Calculated properties

rev-vdW-DF2 gives the surface reaction MoF<sub>5</sub>(ads) + SiH<sub>3</sub>(ads) → MoF<sub>4</sub>(ads) + SiH<sub>3</sub>F(ads) on Mo(110) (remark: this method puts whole depositions too far uphill) a reaction energy relative to isolated adsorbed species, without coadsorbate interactions of -0.82 eV.

rev-vdW-DF2 on r2SCAN+rVV10 geometries predicts that the reaction Si-N + H2S → Si-SH + H-N of one molecule with one Si-N bond in amorphous Si3N4 (at one 1.78 Å bond picked for a low transition state, with the attacked Si bonded to 4 N, and the leaving N to 3 Si at angles of 108° and 112° to the bond) (remark: the same calculation in r2SCAN+rVV10 missed its lab check on reaction energies; a learned potential made the glass; other bonds change too; the molecule splits at another bond first; the attacked bond doesn't fully break) has a reaction energy ΔE referenced to the isolated molecule and the bare glass, negative if favorable of 2.32 eV.